Computed values

formula  symmetry  case  theory  remark  result
(0001) face of β-Si3N4 bearing 6.0 NH2 and 6.0 NH per 100 Å²  -  reaction N-H* + W(NtBu)2(NMe2)2 → N-W(NtBu)(NHtBu)(NMe2)2* (addition across a double bond), simulation cell of area 1.50 nm²  transition-state theory on HSE06-D3(BJ)//r2SCAN+rVV10  not checked against measurements  log10 of the rate constant of crossing the barrier in s⁻¹ (from the adsorbed state, 100 °C) -12.1; log10 of the rate constant of crossing the barrier in s⁻¹ (from the adsorbed state, 200 °C) -6.8; log10 of the rate constant of crossing the barrier in s⁻¹ (from the adsorbed state, 300 °C) -3.4; log10 of the rate constant of crossing the barrier in s⁻¹ (from the adsorbed state, 400 °C) -1.0
anatase TiO2  I41/amd  Cr on Ti's site, net spin 1 μB at charge +1 and 2 μB at charge 0  r2SCAN meta-GGA  the host also self-traps holes; from an extrapolated curve; such barriers missed their lab check, and real ones can be far lower  classical capture barrier from the configuration-coordinate curves (hole capture at charge 0) 0.01 eV
quartz (SiO2)  P3221  complex of a N dopant on an O site and an interstitial Li atom, charge +1, spin 1/2, about C1 symmetry, nucleus: O with 2 Si at 1.60 to 1.62 Å, 2.67 Å from the atom with the most spin  HSE06 hybrid DFT  -  principal ¹⁷O hyperfine value (smallest in size) 2.47 MHz; principal ¹⁷O hyperfine value (middle in size) 2.57 MHz; principal ¹⁷O hyperfine value (largest in size) -12.9 MHz; core-polarization part of the isotropic ¹⁷O hyperfine coupling 3.99 MHz
additional iridium atom in the amorphous GeSe2 matrix  -  defect charge +1, E_F at mid-gap, mean over cells (lowest-energy site in each)  r2SCAN+rVV10 on r2SCAN geometries  not checked against measurements; a learned potential made the glass; the guest binds to a flaw of the glass in some cells  solution energy (against bulk Ir) -0.34 eV; solution energy (against a free Ir atom) -7.92 eV